## diamond cubic elemental silicon (No. 227), interstitial Ru (Ru(i)), charge -1, spin 1/2, about D2d symmetry, nucleus: Si with 4 Si at 2.35 to 2.36 Å, 5.94 Å from the atom with the most spin, mean of 4 alike
r2SCAN on HSE06 geometries results
remark: the isotropic part lacks core polarization
isotropic part of the ²⁹Si hyperfine tensor: 5.07 MHz
²⁹Si anisotropic HFCC A_aniso (A∥ = A_iso + 2A_aniso): -0.29 MHz